Simulation summary

[r²SCAN+rVV10] model native oxide of Mo: a-MoO3, 4.1 OH nm⁻², reaction O-H* + Ru(tmm)(CO)3 → O-Ru(CO)3(tmm·H)* (Ru(tmm)(CO)3 = tricarbonyl(trimethylenemethane)ruthenium) at a full inhibitor layer of (dimethylamino)trimethylsilane (bound by SiMe3(NMe2) + H* → SiC3H9* + C2H7N; 2.7 per nm²), A = 1.46 nm² per cell (remark: a surface atom is drawn up, over an unknown barrier; an unconfirmed saddle; one patch of a glass that a learned potential made): Bader partial charge on the reacting H atom in the transition-state structure = 0.59 e, Bader partial charge on the reacting Ru atom in the transition-state structure = 0.96 e, Bader partial charge on the reacting C atom in the transition-state structure = -0.13 e
[ωB97X-D3(BJ)] the gas-phase silylation Ga(CH3)3 + SiH2Cl2 → Ga(SiHCl2)(CH3)2 + CH4: entropy change from separated reactants to the transition state on the singlet potential energy surface at 298 K and 1 bar = -161.5 J/(mol K), change in zero-point energy on going from the free reactants to the singlet transition state = 1.1 kJ mol⁻¹
[scalar-relativistic MP2] He + Hg system (two neutral atoms in free space), lowest-energy state found, classical scattering from the repulsive branch, as a function of c.m. collision energy (remark: not checked against measurements): momentum transfer cross-section σ_mt at a collision energy of 100 eV = 1.86 Å², momentum transfer cross-section σ_mt at a collision energy of 300 eV = 0.958 Å², momentum transfer cross-section σ_mt at a collision energy of 1000 eV = 0.415 Å², momentum transfer cross-section σ_mt at a collision energy of 3000 eV = 0.165 Å²
[rev-vdW-DF2] surface reaction Al(CH3CH(CH2)CH3)(CH2CHCH2)(ads) → Al(CH2CHCH2)(ads) + CH3CH(CH2)CH3(ads) on CoAl(110), Al/Co-terminated: TS Al···C distance (bond cleavage) = 2.59 Å, abs(ν_imag) at the TS, rigid slab = 97 cm^-1, net QTAIM charge on the adsorbate in the transition state = -0.20 e, ZPVE correction to the forward barrier height = -0.12 eV
[HISS] interstitial H near the interfaces of the HfO2/SiO2 stack on Si(110), 2.7 Å into the amorphous SiO2 from interface 4, the lower (110) face of Si against SiO2, bonded to 1 O at charge +1, bonded to 1 H at charge -1 (remark: one site in one model; shallow levels aren't counted; the defect moves or rebonds away from this site; its depth differs with its charge): stable charge state q for E_F = E_V (Si) = 1 e, stable charge state with the Fermi level at the conduction band minimum of Si = -1 e
[ωB97X-D3(BJ)] gaseous HfCp2F2⁻, doublet, anion of: bis(cyclopentadienyl)difluorohafnium (remark: more diffuse functions might bind the anion more; the ion is at best metastable): Hirshfeld partial charge on hafnium = 0.49 e, Hirshfeld partial charge on each cyclopentadienyl group = -0.38 e, Hirshfeld (stockholder) charge of each F atom = -0.37 e, Hirshfeld spin on Hf = 0.44, Hirshfeld spin population on each cyclopentadienyl ligand = 0.25, Hirshfeld spin population on each F atom = 0.04
[HSE06 on r²SCAN geometries] amorphous Ga-Zn oxide (Ga:Zn = 1:1), Zn atom (bonded to 4 O; 3.13 Å from the defect) at interstitial H (charge -1; as H on metal; nearest metals Ga at 1.6 Å, Ga at 2.2 Å, Ga at 3.0 Å, Zn at 3.1 Å and Zn at 3.3 Å) (remark: such values missed their lab check; a learned potential made the glass; usually not the lowest form at this charge): QCC C_Q for Zn-67 = -12.7 MHz
[r²SCAN+rVV10] rs-ZnO with 16.7 cation% Na and 16.7 cation% Al, stress-free, Zn32Na8Al8O48 SQS supercell, one configuration: effective coordination number of Zn = 5.6, mean bond length around Zn = 2.117 Å, effective coordination number of Al = 5.7, mean bond length around Al = 1.936 Å, effective coordination number of Na = 5.9, mean bond length around Na = 2.239 Å
[LDA] Gd-doped tetragonal (P42/nmc) Hf0.5Zr0.5O2 with Gd on 6.25% of cation sites and compensating vacancies on 1.56% of O sites, on a (111) polar-phase template at +3% epitaxial strain, in its own energetically favored orientation, one Hf15Zr15Gd2O63 quasirandom configuration (remark: not checked against measurements; the tetragonal cell is distorted, and is tetragonal only on average): smallest pseudocubic lattice constant = 5.087 Å, middle pseudocubic lattice parameter = 5.137 Å, largest of the three pseudocubic cell lengths = 5.152 Å
[harmonic transition-state theory on r²SCAN+rVV10//rev-vdW-DF2] step in which adsorbed CH2CHCCH2 and adsorbed O react to give adsorbed CH2CCHCH and adsorbed OH on Ru(10-15) (remark: the same calculation in rev-vdW-DF2 missed its lab check on barriers): log10 of the site-normalized forward rate constant in s⁻¹ at unit coverages, 200 °C = -2.3, log10 of the site-normalized forward rate constant in s⁻¹ at unit coverages, 300 °C = 0.4, log10 of the site-normalized forward rate constant in s⁻¹ at unit coverages, 400 °C = 2.3, log10 of the backward rate constant in site⁻¹ s⁻¹ at 300 °C and unit coverages = 0.2
[B3LYP-D4/C-PCM] second intermediate in Si–O bond cleavage of Si(OSiH3)(OH)2-OSiH3 (SiO2 cluster model) by HF in water, 4 further explicit waters, etchant at 1 mol/L, associative path; at this point: adduct: distance between the central Si and the leaving O = 1.653 Å, Si-F bond length (entering group) = 1.692 Å, entering group–reaction centre–leaving group bond angle = 94 °
[r²SCAN-D4//ωB97X-D3(BJ)] unimolecular gas-phase decomposition of IrCl(CO)2 to IrCl(CO) + CO (remark: not checked against measurements; includes a large, rough spin-orbit shift): ΔE_diss(0 K) = 2.92 eV